β-tin-type InSb [I-4m2], (100) surface, 14.5 Å film
functional: PW91
density of states within about 0.2 eV of the Fermi level: 0.510 states/eV per atom

ordered Hf<sub>0.5</sub>Zr<sub>0.5</sub>N [C2/m, No. 12], (010) surface, 4.8 Å film
functional: PBE
density of states within about 0.2 eV of the Fermi level: 0.613 states/eV per atom

S<sub>4</sub>SnV [C2/m, No. 12], two-dimensional structure, 2 layers
functional: PBE+D3(BJ)
density of states within about 0.2 eV of the Fermi level: 0.393 states/eV per atom
spin polarisation near the Fermi level: 71.08 %
largest spin moment on one atom: 0.806 μB

ordered Hf<sub>0.5</sub>Ti<sub>0.5</sub>Si [Pmn2<sub>1</sub>, No. 31], (100) surface, 5.6 Å film
functional: PBE
density of states within about 0.2 eV of the Fermi level: 0.525 states/eV per atom

C<sub>2</sub>WZr [P-6m2, No. 187]
functional: r2SCAN
density of states within about 0.2 eV of the Fermi level: 0.149 states/eV per atom
shear modulus (Hill average): 157.1 GPa
Young's modulus (Hill average): 401.7 GPa
elastic constant C11: 554.9 GPa
elastic constant C12: 190.0 GPa
elastic constant C13: 147.9 GPa

NiAs-type BiNi
functional: PBE+rVV10L
density of states within about 0.2 eV of the Fermi level: 0.658 states/eV per atom
mean Fermi velocity: 5.895 10⁵ m/s

L10 PdZn [P4/mmm], (101) surface, 17.7 Å film
functional: r2SCAN
remark: doubtful
density of states within about 0.2 eV of the Fermi level: 0.262 states/eV per atom

NbO<sub>4</sub>Ti [Cmmm, No. 65]
functional: r2SCAN
density of states within about 0.2 eV of the Fermi level: 0.562 states/eV per atom

IrNiSi<sub>2</sub> [Pmc2<sub>1</sub>, No. 26]
functional: PBE
density of states within about 0.2 eV of the Fermi level: 0.341 states/eV per atom
shear modulus (Hill average): 78.20 GPa
Young's modulus (Hill average): 205.8 GPa
Poisson's ratio (Hill average): 0.316
longitudinal speed of sound in a polycrystal: 5.524 km/s
transverse speed of sound in a polycrystal: 2.867 km/s

BFe [Pnma, No. 62], (001) surface, 7.9 Å film
functional: PBEsol
density of states within about 0.2 eV of the Fermi level: 0.661 states/eV per atom
spin polarisation near the Fermi level: -47.06 %
largest spin moment on one atom: 1.800 μB

FeMnNiPd [Ama2, No. 40], (100) surface, 6.5 Å film
functional: PBE
density of states within about 0.2 eV of the Fermi level: 0.885 states/eV per atom
spin polarisation near the Fermi level: -67.71 %
largest spin moment on one atom: 3.796 μB

orthorhombic TiNiSi [Pnma], (001) surface, 3.5 Å film
functional: PBEsol
density of states within about 0.2 eV of the Fermi level: 1.178 states/eV per atom